Computed values

## Hf2InN (R-3m)
MACE-MPA-0 (machine-learned potential) results
wavenumber of the lowest-lying optical phonon at the Brillouin zone centre (negative if imaginary): 78.31 1/cm

## BaHf2O6Sr (R3), [0001], [11-20] shear strain component = +2.25%
DFT (r2SCAN) results
wavenumber of the lowest-lying optical phonon at the Brillouin zone centre (negative if imaginary): 103.0 1/cm
mean electronic dielectric constant ε_∞: 3.733
long-wavelength refractive index n_∞ averaged over polarisation directions: 1.932

## BeHg2Te3 (Cmc21)
DFT (PBEsol) results
wavenumber of the lowest-lying optical phonon at the Brillouin zone centre (negative if imaginary): 23.62 1/cm

## Ti2Ru3Al (P4/mmm)
DFT (PBEsol) results
wavenumber of the lowest-lying optical phonon at the Brillouin zone centre (negative if imaginary): 115.7 1/cm

## AgCd2InO4 (I-42m), at the lattice parameters of AgZn2InO4
DFT (PBEsol) results
wavenumber of the lowest-lying optical phonon at the Brillouin zone centre (negative if imaginary): -91.90 1/cm

## Pb3SSe2SnTe (Pmm2), uniaxial strain ε = +1% along [100]
DFT (r2SCAN) results
wavenumber of the lowest-lying optical phonon at the Brillouin zone centre (negative if imaginary): -44.79 1/cm

## FeNbO4 (Pnc2), at the lattice parameters of ScNbO4
SevenNet-0 (machine-learned potential) results
wavenumber of the lowest-lying optical phonon at the Brillouin zone centre (negative if imaginary): 87.36 1/cm

## InMnV (I4mm)
MACE-MPA-0 (machine-learned potential) results
wavenumber of the lowest-lying optical phonon at the Brillouin zone centre (negative if imaginary): 105.6 1/cm